DFT results

## monoclinic Na2LiAg3Cl6 (No. 12)
r²SCAN results
closest Li–Cl contact distance: 2.61 Å
closest Ag–Cl contact distance: 2.73 Å
closest Na–Cl contact distance: 2.76 Å

## orthorhombic Pd8In2Ga (No. 71)
r²SCAN results
number of 4d electrons per palladium atom in filled states: 9.4
occupied Pd 4d band center relative to the Fermi level: -2.68 eV
number of 5s electrons per indium atom in filled states: 1.1
occupied In 5s band center relative to the Fermi level: -6.21 eV
number of 5p electrons per indium atom in filled states: 1.9
occupied In 5p band center relative to the Fermi level: -3.60 eV

## monoclinic IrF3 (No. 12)
r2SCAN+rVV10 shifted to the HSE06 gap results
E_onset (direct absorption, α = 1/μm): 3.99 eV
computed absorption onset relative to the band gap: 0.28 eV
E_onset (direct absorption, α = 10/μm): 4.40 eV
absorption coefficient at 589 nm from direct transitions: 0.00 per μm
ideal solar cell efficiency η (thickness L = 0.5 μm, direct absorption): 0.0 %

## monoclinic YNi2PaO6 (No. 14)
r2SCAN+U results
computed smallest direct gap: 3.09 eV
computed band gap with SOC: 3.01 eV